Calculated properties

According to optB86b-vdW, CuZnTe2 (space group R3m) has a ΔHf of -0.18 eV per atom.

According to DFT-PBEsol, CdB14As4P12 (space group P-42m) has a ρ_calc of 3.82 g/cm^3 and a formation energy with respect to competing phases of 35 meV atom⁻¹.